Simulation summary

At the PBEsol on HSE06 geometries level, an O vacancy with added N (charge +4; spin moment 1 μB; 1.7 Å into the amorphous InGaZn4O7 from the interface; nearest its centre are N at 0.0 Å, O at 1.3 Å and O at 1.3 Å) in a stack of a-Al₂O₃ on a-InGaZn₄O₇ (remark: atoms' shifts narrowly missed their lab check; one small model of the interface; includes a wider rearrangement of the stack; atoms move off their sites) shows an initial-state Zn 2p binding-energy shift caused by the defect (one atom 2.9 Å from the defect's centre) of 0.74 eV, an initial-state O 1s binding-energy shift caused by the defect (one atom 2.9 Å from the defect's centre) of 0.78 eV, an initial-state Zn 2p binding-energy shift caused by the defect (one atom 3.0 Å from the defect's centre) of 1.12 eV, an initial-state O 1s binding-energy shift caused by the defect (one atom 3.0 Å from the defect's centre) of 0.61 eV, an initial-state O 1s binding-energy shift caused by the defect (one atom 3.3 Å from the defect's centre) of 0.65 eV and an initial-state Ga 2p binding-energy shift caused by the defect (one atom 3.3 Å from the defect's centre) of 0.58 eV.